Calculations on ordered ZrTe0.25Se0.75 (space group Pmm2) with HSE06 hybrid DFT yield an E_f of -1.32 eV per atom.